Computed values

formula  system  method  remark  result
Si(111), with one F on each top Si atom  etch step F(g) → F (on the site's own Si), with none of the surface's bonds parted (the first reaction of F• near the Si-Si back bond of (*Si)3SiF), 1.15 nm² cell  r²SCAN+rVV10  this method missed its lab check on barriers; another bond may react more easily; no saddle was found; semilocal DFT tends to lower or remove radicals' barriers  activation energy from the initial state 0.00 eV
α-cristobalite SiO2(101) surface with a single-silanol density of 4.9 nm⁻²  reaction O-SiH2(NEt2)* → O-SiH3* + EtN=CHMe (β-hydride elimination; following O-H* + SiH2(NEt2)2 → O-SiH2(NEt2)* + HNEt2; the grafted Si is bonded to one O of the surface), 1.63 nm² simulation cell  r²SCAN+rVV10  not checked against measurements; a lower path may exist  forward activation energy 2.75 eV; E_b,rev referenced to the adsorbed products 1.36 eV
unpassivated Ge(111)-2×2 surface with germanium adatoms  reaction SiH2Cl2(g) → SiH2Cl* + Cl* (dissociative adsorption; SiH2Cl goes to the Ge rest atom and Cl to the Ge adatom) at an adatom and the nearest rest atom (bare Ge and bare Ge), 1.66 nm² simulation cell  HSE06-D3(BJ)//r²SCAN+rVV10  r2SCAN+rVV10 missed its lab check on barriers  transition-state energy relative to the adsorbed state 0.46 eV; energy of the transition state above the separated reactants -0.11 eV; reverse barrier 1.17 eV; energetic span δE, max(E_j − E_i) with state j after state i 0.46 eV
fluorinated monoclinic HfO2(-111) surface at a F coverage of 18.3 nm⁻²  ligand transfer F* + SiCl4 → Cl* + SiFCl3, which hands Cl to a top Hf atom (originally bonded to 5 F and 3 O; already with 1 Cl in place of as many F), in-plane supercell area: 1.31 nm2  HSE06-D3(BJ)//r²SCAN+rVV10  r2SCAN+rVV10 missed its lab check on barriers; a higher saddle may lie on the way; the starting surface has a lower form; the surface is metastable, as it has a lower form  ΔE‡ relative to the adsorbed state 1.24 eV; ΔE_TS (relative to the separated reactants) 0.65 eV; reverse barrier height referenced to the adsorbed products 0.52 eV; overall barrier height with desorption, max(E_j − E_i) for state j after state i 1.65 eV
clean surface of amorphous InGaZnO4  etch step *Zn + *OH + HF(g) → *Zn-F + H2O(g) (HF turning OH into H2O, with its F going to Zn; once the site has reacted with 1 HF), in-plane supercell area: 1.16 nm2  rev-vdW-DF2//r²SCAN+rVV10  not checked against measurements; a barrierless path may exist; one patch of a glass that a learned potential made; the saddle may be that of another motion  E_act relative to an intermediate state 0.28 eV; ΔE_TS (relative to the separated reactants) 0.06 eV
bare Au(111)  reaction MoCl5 → MoCl4* + Cl* (dissociative adsorption), 1.16 nm² cell  RPBE//r²SCAN+rVV10  r2SCAN+rVV10 missed its lab check on barriers  transition-state energy relative to the adsorbed state 0.37 eV; energy of the transition state above the separated reactants 1.12 eV; reverse barrier 0.05 eV; energetic span δE, max(E_j − E_i) with state j after state i 1.12 eV
adsorbate-free InP(110)  reaction PH2C(CH3)3(g) → PHC(CH3)3* + H* (dissociative adsorption; PHC(CH3)3 goes to the In atom and H to the P atom) at two top atoms that surface each other across a trough (bare In and bare P), computational cell spanning 1.47 nm^2  HSE06-D3(BJ)//r²SCAN+rVV10  r2SCAN+rVV10 missed its lab check on barriers  transition-state energy above the adsorbed reactants 0.69 eV; ΔE_TS (vs. separated reactants) -0.65 eV; reverse barrier 0.13 eV
amorphous Al2O3 with 7.2 OH per 100 Å² of surface  reaction AsH3 → AsH2* + H* (with the H going to the surface's O), 1.11 nm² periodic slab model  ωB97M-V//r²SCAN+rVV10  r2SCAN+rVV10 missed its lab check on barriers; a lower path may exist; one patch of a glass that a learned potential made; the slab has a lower form  ΔE‡ (from the adsorbed state) 1.48 eV; saddle-point energy relative to the isolated reactants 1.07 eV
TiN (100), bare  reaction Ru(C6H6)(chd) → Ru(chd)* + C6H6* (Ru(C6H6)(chd) = (benzene)(1,3-cyclohexadiene)ruthenium) at a full inhibitor layer of bis(dimethylamino)dimethylsilane (bound by SiMe2(NMe2)2 → SiC4H12N* + C2H6N*; 1.1 per nm²), 1.78 nm² periodic slab model  r²SCAN+rVV10  not checked against measurements; an unconfirmed saddle; its electronic state is in doubt  ΔE‡ (from the adsorbed state) 1.74 eV
hydroxylated m-ZrO2(-111) slab carrying 4.5 bridging OH per nm²  reaction Hf(MeCp)2Me2 → Hf(MeCp)2Me* + Me* (Hf(MeCp)2Me2 = dimethylbis(methylcyclopentadienyl)hafnium), 1.33 nm² periodic slab model  HSE06-D3(BJ)//r²SCAN+rVV10  r2SCAN+rVV10 missed its lab check on barriers  ΔE‡ (from the adsorbed state) 0.53 eV; saddle-point energy relative to the isolated reactants -0.83 eV
clean β-Si3N4(0001) surface  etch step CH2F2(g) → CH2F (on 1 N) + F (on 1 Si) (CH2F2 breaking its C-F bond), lateral cell size: 1.50 nm²  rev-vdW-DF2//r²SCAN+rVV10  not checked against measurements; the surface is metastable, as it has a lower form  intrinsic activation barrier (referenced to the adsorbed reactants) 0.21 eV; ΔE_TS vs. isolated reactants -0.72 eV; reverse barrier 2.49 eV
otherwise H-covered GaN(0001), with one Sc atom in the nearest like top site that isn't bonded to the site  reaction NH2* + H* → NH3(g) (recombinative desorption) at two neighbouring top atoms (Ga-NH2 and Ga-H), H on three top atoms in four, 1.05 nm² cell  RPBE//r²SCAN+rVV10  r2SCAN+rVV10 missed its lab check on barriers; the surface rearranged as it relaxed  forward activation energy 2.06 eV; E_b,rev referenced to the adsorbed products 0.34 eV; overall kinetic barrier for reaction and desorption (largest cumulative climb between any state and a later one) 2.11 eV
fluorinated (111) facet of bixbyite In2O3 carrying 3.4 F per square nanometre  ligand transfer F* + HI → I* + HF, which hands I to a top In atom (originally bonded to 3 O and 3 F), in-plane supercell area: 1.78 nm2  r²SCAN+rVV10  this method missed its lab check on barriers  ΔE‡ relative to the adsorbed state 0.56 eV; ΔE_TS (relative to the separated reactants) 0.24 eV; reverse barrier height referenced to the adsorbed products 1.99 eV; overall barrier height with desorption, max(E_j − E_i) for state j after state i 1.12 eV
4H-SiC(000-1) with bilayer-height steps and H termination away from the reaction site  reaction SiH3* → SiH2* + H* (decomposition of an adsorbed fragment; the group's H moves to a surface Si atom that is two bonds from its site) at two neighbouring atoms of a step's edge (Si-SiH3 and bare Si), 2.62 nm² simulation cell  HSE06-D3(BJ)//r²SCAN+rVV10  r2SCAN+rVV10 missed its lab check on barriers  forward activation energy 0.50 eV; reverse barrier 0.67 eV
Si0.5Ge0.5(100)-(2×1), with one H on each dimer atom  etch step (*Ge)2SiF2 + HF(g) → (*Ge)SiF3 + *GeH (HF breaking the Si-Ge back bond; once the site has reacted with 1 HF), at a site where one Si atom starts bonded to F at 1.60, F at 1.60, Ge at 2.37, Ge at 2.37 Å, 1.22 nm² cell  ωB97M-V//r²SCAN+rVV10 with a CCSD(T) cluster correction  r2SCAN+rVV10 missed its lab check on barriers; a lower path may exist; one random arrangement of the alloy  ΔE‡ relative to the adsorbed state 1.77 eV; ΔE_TS (relative to the separated reactants) 1.52 eV; reverse barrier 2.63 eV
clean Cu(111) surface  reaction HfCp(NMe2)3 → Hf(C5H5)(NMe2)2* + NMe2* (HfCp(NMe2)3 = (cyclopentadienyl)tris(dimethylamido)hafnium) at a full inhibitor layer of CF3COOH (bound by CF3COOH → C2O2F3* + ½ H2; 6.1 per nm²), 1.48 nm² periodic slab model  r²SCAN+rVV10  not checked against measurements; a lower path may exist; from a constrained structure, not a true saddle; the adsorbed precursor is ionized, so this holds only at about one per cell; the inhibitors move aside, over an unknown barrier  ΔE‡ (from the adsorbed state) 5.74 eV
clean W(110) surface  reaction Mo(C6H6)2 → Mo(C6H6)* + C6H6* at a full inhibitor layer of acetic acid (bound by AcOH → C2H3O2* + ½ H2; 7.4 per nm²), less one molecule per cell,, 1.48 nm² periodic slab model  rev-vdW-DF2//r²SCAN+rVV10  not checked against measurements; a lower path may exist; a surface atom is drawn up, over an unknown barrier; from a constrained structure, not a true saddle; the inhibitors move aside, over an unknown barrier  ΔE‡ (from the adsorbed state) 8.77 eV
Cu2O(100) with bridging OH at an areal density of 5.6/nm², standing in for copper's native oxide  reaction Ru(acac)2(CO)2 → Ru(acac)2(CO)* + CO (Ru(acac)2(CO)2 = bis(acetylacetonato)dicarbonylruthenium), 1.43 nm² periodic slab model  rev-vdW-DF2//r²SCAN+rVV10  r2SCAN+rVV10 missed its lab check on barriers  ΔE‡ (from the adsorbed state) 1.65 eV; saddle-point energy relative to the isolated reactants 0.80 eV
clean Ru(0001) surface  reaction Mo(NtBu)2(NMe2)2 → C12H29MoN4* + H* (by C-H scission; Mo(NtBu)2(NMe2)2 = bis(tert-butylimido)bis(dimethylamido)molybdenum), 1.57 nm² periodic slab model  r²SCAN+rVV10  this method missed its lab check on barriers  ΔE‡ (from the adsorbed state) 0.44 eV; saddle-point energy relative to the isolated reactants -3.76 eV
clean (110)-oriented AlAs surface  reaction Be (adatom) + Al (top layer) → Be (top layer) + Al (adatom) (an adatom's exchange into the top layer), 1.36 nm² simulation cell  HSE06-D3(BJ)//r²SCAN+rVV10  not checked against measurements  forward activation energy 0.55 eV; reverse barrier 0.75 eV
vitreous MgSiO3  reaction Mg-O + H2O → Mg-OH + H-O of one molecule with one Mg-O bond, for the bond that gave the lowest TS in the search  rev-vdW-DF2 on r²SCAN+rVV10 geometries  barely checked against measurements; a learned potential made the glass; probably about 0.2 eV too low, to judge by coupled cluster on molecules; the search is unsure in glasses with a metal; the molecule may have easier ways to react; the attacked bond doesn't fully break; includes the molecule's move from another atom, where it may react more easily  barrier height from the molecule's lowest-energy configuration adjacent to the bond 0.50 eV
borophosphosilicate glass with three B and two P to 14 Si (modelled as Si28B6P4O75)  reaction P=O + H2O → P(OH)-OH of one molecule with one P=O bond, at the bond with the lowest transition state found  PBE0-D3(BJ) on r²SCAN+rVV10 geometries  barely checked against measurements; the glass is a bond-switching model; probably about 0.2 eV too low, to judge by coupled cluster on molecules; a higher saddle may lie on the way  barrier height from the molecule's lowest-energy configuration adjacent to the bond 0.55 eV
α-AlF3(01-12), six-coordinated site  ligand transfer F* + Hacac → acac* + HF, which hands acac to a top Al atom (originally bonded to 6 F), in-plane supercell area: 1.92 nm2  rev-vdW-DF2//r²SCAN+rVV10  r2SCAN+rVV10 missed its lab check on barriers; a lower path may exist; the barrier may be largely the molecule's release from another site  ΔE‡ relative to the adsorbed state 2.10 eV; ΔE_TS (relative to the separated reactants) 0.02 eV; reverse barrier height referenced to the adsorbed products 1.99 eV